otherwise H-terminated Si(001)-2×1, band of the symmetric Si-H stretch of SiH3 bonded to Ge (mixed with the antisymmetric Si-H stretch of SiH3 bonded to Si; 2 modes per cell) at the reacting site after the step Si2H6(g) → SiH3* + SiH3* (at neighbouring atoms of two dimers in one row (bare Si and bare Ge)), simulation cell of 2.4 nm² by r²SCAN+rVV10 (remark: the product may have lower forms) -> intensity-weighted centroid of the harmonic frequencies 2200 cm⁻¹, band position with Morse anharmonic correction 2123 cm⁻¹, harmonic wavenumber with deuterium substituted for hydrogen 1577 cm⁻¹